DFT results

[optB86b-vdW on r²SCAN geometries] niobium disilicide (P6222), Hf impurity, rich limits from the elemental reference phases or the onset of spontaneous vacancy formation, neglecting secondary compound phases (remark: the same calculation in r2SCAN missed its lab check; this route is in doubt): Q (V_Nb mechanism, equilibrium, Nb-rich, from the most stable site) = 8.28 eV, Q (V_Nb mechanism, equilibrium, Si-rich, from the most stable site) = 6.68 eV
[r²SCAN] Nb4N3 (I4/mmm), Cr impurity, rich limits from the elemental reference phases or the onset of spontaneous vacancy formation, neglecting secondary compound phases (remark: this method missed its lab check): Q (V_Nb mechanism, equilibrium, Nb-rich, from the most stable site) = 4.94 eV, Q (V_Nb mechanism, equilibrium, N-rich, from the most stable site) = 3.31 eV
[RPBE on r²SCAN geometries] niobium nitride (P-6m2), Y impurity, rich limits from the elemental reference phases or the onset of spontaneous vacancy formation, neglecting secondary compound phases (remark: the same calculation in r2SCAN missed its lab check): Q (V_Nb mechanism, equilibrium, Nb-rich, from the most stable site) = 5.29 eV, Q (V_Nb mechanism, equilibrium, N-rich, from the most stable site) = 3.38 eV